Simulation summary

Crystal; Space group; Case; Theory; Bader charge of the O atom in charge state 0 [e]; Bader charge of the O atom in charge state -2 [e]
ordered In0.25Al0.75P; P-43m; interstitial O, ordered alloy; DFT (r2SCAN); -1.66; -1.73